Calculated properties

We ran HSEsol on SnGe (Cm) and found that its calculated band gap is 0.00 eV.
When the (001) surface of Sr2Au (Pnnm) (6.7 Å film) is calculated with r²SCAN+SOC, the work function is 2.72 eV.